Calculations on the gas-phase reaction AlMe2(OEt) → AlHMe2 + MeCHO with ωB97M(2)//PBE0-D3(BJ) (remark: not checked against measurements; the saddle lies below the separated products) yield an enthalpy of activation at 298 K (one step) of 156.6 kJ/mol.
With PW6B95-D3(BJ)//ωB97X-D3(BJ), we obtain for the gas-phase reaction Si(CH3)3(NHSi(CH3)3) + SiF(OSiH3)3 → SiF(CH3)3 + Si(CH3)3(NHSi(OSiH3)3) (second reactant: a molecular model of a fluoride; surface modeled: silica) (remark: not checked against measurements; part of the path wasn't followed, so the barrier may be higher) an activation enthalpy ΔH‡ at 298 K for the singlet pathway from isolated reactants of 77.3 kJ/mol.
Calculations on the gas-phase reaction WCl5 + cyclo[OSiH2OSiH2] → W(OSiH2OSiH2Cl)Cl4 (second reactant: a molecular model of a siloxane ring of two Si; surface modeled: silica) with r²SCAN-D4//ωB97X-D3(BJ) (remark: not checked against measurements; strong spin-orbit coupling is left out) yield a ΔH‡ (298 K, doublet path, vs. separated reactants) of -51.3 kJ/mol.
Calculations on the gas-phase reaction CH3CH(CH3)NCCH2 → CH3CHCH2 + CH2CNH with RPBE//ωB97M-V (remark: the same calculation in ωB97M-V missed its lab check on main-group barriers) yield an activation enthalpy at 298 K (one step) of 214.5 kJ/mol.
With r²SCAN-D4//PBE0-D3(BJ), we obtain for the gas-phase reaction Mg(OEt)2 → MgH(OEt) + MeCHO (remark: not checked against measurements; the saddle lies below the separated products) an enthalpy of activation at 298 K (one step) of 121.8 kJ/mol.
Calculations on the gas-phase reaction MoH2Cp2 + SiF(OSiH3)3 → MoHCp2F + SiH(OSiH3)3 (second reactant: a molecular model of a fluoride; surface modeled: silica) with ωB97M-V//ωB97X-D3(BJ) (remark: not checked against measurements) yield an activation enthalpy ΔH‡ at 298 K for the singlet pathway from isolated reactants of 173.2 kJ/mol.
Calculations on the gas-phase reaction Mg(OEt)2 → Mg(OH)(OEt) + C2H4 with CCSD(T)//PBE0-D3(BJ) (remark: not checked against measurements) yield an enthalpy of activation at 298 K (one step) of 261.4 kJ/mol.
Calculations on the gas-phase reaction Ta(OMe)5 + NH3 → Ta(NH2)(OMe)4 + MeOH with PBE0-D3(BJ) (remark: not checked against measurements; the saddle lies below the separated products; the barrier from the reactants' complex may be much higher) yield a one-step enthalpic barrier at 298 K, measured from the isolated reactants of 8.1 kJ/mol and an activation entropy at 298 K and 1 bar for a single step, relative to separated reactants of -167 J/(mol K).